Computed values

| Crystal | Symmetry | Case | Method | Remark | Result |
|---|---|---|---|---|---|
| famatinite-type Cu3SbSe4 | - | Mg incorporated on the Sb sublattice, sublattice concentration 1/4 | HSE12 | - | density of states within about 0.4 eV of the Fermi energy 0.305 states/eV per atom |
| Ni3In2Se2 shandite | - | Te incorporated on the Se sublattice, sublattice concentration 1/8 | optB86b-vdW | - | density of states within about 0.4 eV of the Fermi energy 0.526 states/eV per atom |
| Ga4Al4N5As3 | Cm, monoclinic | neutral missing Al atom (next to 4 N), periodic cell with 32 atoms | HSE03 | doubtful: a label or description may not fit the structure that was computed | density of states within about 0.4 eV of the Fermi energy 0.101 states/eV per atom |
| Ta3NbW4 | Pmmm, orthorhombic | neutral antisite Nb on the Ta sublattice (site 1 of 2), periodic cell with 32 atoms | HSE03 | - | density of states within about 0.4 eV of the Fermi energy 0.683 states/eV per atom |
| RuO2 | Pa-3 | Ni substituting for Ru, 1 in 16 | OFR2 | - | density of states within about 0.4 eV of the Fermi energy 0.516 states/eV per atom |
| TaNb7 | I4/mmm, tetragonal | neutral antisite Ta on the Nb sublattice (site 1 of 3), periodic cell with 32 atoms | r2SCAN | - | density of states within about 0.4 eV of the Fermi energy 1.372 states/eV per atom |
| Mn6N | C2/m, monoclinic | neutral H interstitial, periodic cell with 28 atoms | vdW-DF-cx | - | density of states within about 0.4 eV of the Fermi energy 1.114 states/eV per atom |
| Zr2TiAu | P4/mmm | neutral Zr vacancy, 32-atom cell | SG4 | - | density of states within about 0.4 eV of the Fermi energy 0.902 states/eV per atom |
| Pt3Ni2CuAl6 | Cmmm, orthorhombic | - | AM05 | - | density of states within about 0.4 eV of the Fermi energy 0.355 states/eV per atom |
| Hf2TiSe3Te3 | P3m1, trigonal | neutral missing Se atom (site 3 of 3), periodic cell with 36 atoms | HSE06+D3(BJ) | - | density of states within about 0.4 eV of the Fermi energy 0.213 states/eV per atom |
| YAg6Al4 | P-6m2, hexagonal | - | AM05 | - | density of states within about 0.4 eV of the Fermi energy 0.346 states/eV per atom |
| La2AsTe | P4/mmm, tetragonal | - | OFR2 | - | density of states within about 0.4 eV of the Fermi energy 0.479 states/eV per atom |
| C40 NbSi2 | P6422, hexagonal | Cr incorporated on the Nb sublattice, doped with 11.1% chromium | PBEsol | - | density of states within about 0.4 eV of the Fermi energy 0.346 states/eV per atom |
| Cr3Si-type V3Ge | - | - | HSE06 | - | density of states within about 0.4 eV of the Fermi energy 0.895 states/eV per atom |
| La2Rh3Al | R-3m, rhombohedral | neutral missing La atom, periodic cell with 24 atoms | r2SCAN | - | density of states within about 0.4 eV of the Fermi energy 0.440 states/eV per atom |
| PtTiNb2S8 | P3m1 | neutral Pt-on-S antisite (site 2 of 8), 36-atom cell | GFN1-xTB (tight binding) | - | density of states within about 0.4 eV of the Fermi energy 0.810 states/eV per atom |
| CoNiIn6 | Pmn21, orthorhombic | - | r2SCAN | doubtful: the average over energy may be far from the value at the Fermi level itself, and can even change the other way | density of states within about 0.4 eV of the Fermi energy 0.447 states/eV per atom |
| W2MoGe3Si3 | Fmm2 | Ga substituting for Si (next to 1 Ge, 4 Mo, 4 Si and 1 W), 1 in 12 | HSE06 | - | density of states within about 0.4 eV of the Fermi energy 0.151 states/eV per atom |
| Ca2Pt2Ga | P-1 | - | HSE06 | - | density of states within about 0.4 eV of the Fermi energy 0.276 states/eV per atom |
| MgIr4NiGa2 | P4/mmm, tetragonal | neutral missing Ir atom, periodic cell with 32 atoms | PBEsol | - | density of states within about 0.4 eV of the Fermi energy 0.682 states/eV per atom; M_tot per cell 0.000 Bohr magnetons; maximum atom-resolved spin moment 0.000 Bohr magnetons |
| NbTi5Si6 | Immm, orthorhombic | - | r2SCAN | - | density of states within about 0.4 eV of the Fermi energy 0.547 states/eV per atom |
| Sc4Ru2NiGa | R-3m, rhombohedral | - | WC | - | density of states within about 0.4 eV of the Fermi energy 0.563 states/eV per atom |
| Fe6Co4PdNi | P4mm, tetragonal | - | PBEsol | - | density of states within about 0.4 eV of the Fermi energy 0.926 states/eV per atom; spin polarisation of the electronic states near the Fermi level -64.27 %; modulus of rigidity (Hill average) 66.90 GPa; Young's modulus (Voigt–Reuss–Hill average) 181.5 GPa; C11 284.3 GPa; C12 139.3 GPa |
| IrCoNi2Al4 | R-3m | - | r2SCAN | - | density of states within about 0.4 eV of the Fermi energy 0.359 states/eV per atom; spin polarisation of the electronic states near the Fermi level -18.25 %; maximum atom-resolved spin moment 1.263 Bohr magnetons |
| Chevrel-phase Mo6BiSe8 | - | Br incorporated on the Se sublattice (4-fold site), sublattice concentration 1/16 | HSE06 | doubtful: the cells may differ in a second way, such as a distortion that only some of them made, so their differences needn't come from the stated change | density of states within about 0.4 eV of the Fermi energy 0.260 states/eV per atom |
| TaMoIr2 | P4/mmm, tetragonal | - | r2SCAN | - | density of states within about 0.4 eV of the Fermi energy 0.725 states/eV per atom |
| LaPtGeSi | P21/m, monoclinic | Pb incorporated on the Ge sublattice, sublattice concentration 1/8 | r²SCAN+SOC | - | density of states within about 0.4 eV of the Fermi energy 0.340 states/eV per atom |
| CoCu5Al4 | C2/m, monoclinic | neutral missing Cu atom (next to 6 Al and 4 Cu), periodic cell with 30 atoms | WC | - | density of states within about 0.4 eV of the Fermi energy 0.532 states/eV per atom; spin polarisation of the electronic states near the Fermi level -29.01 %; M_tot per cell 3.19 Bohr magnetons; maximum atom-resolved spin moment 1.008 Bohr magnetons |
| Ta4W5 | I4/mmm, tetragonal | vanadium incorporated on the W sublattice (next to 8 W), sublattice concentration 1/15 | r²SCAN+SOC | - | density of states within about 0.4 eV of the Fermi energy 0.736 states/eV per atom |
| YNi2Al2 | I4/mmm, tetragonal | neutral native Al interstitial, periodic cell with 30 atoms | HSE12s | - | density of states within about 0.4 eV of the Fermi energy 0.508 states/eV per atom |
| Hf3AlC | Cmcm, orthorhombic | - | v2-sregTM | - | density of states within about 0.4 eV of the Fermi energy 0.542 states/eV per atom |
| In2Ag12AlGa | I4/mmm, tetragonal | - | TPSS | - | density of states within about 0.4 eV of the Fermi energy 0.303 states/eV per atom |